W₂CoNiSi₂ [#166] by PBEsol (remark: without LO-TO splitting) -> top zone-centre optical mode 311 cm⁻¹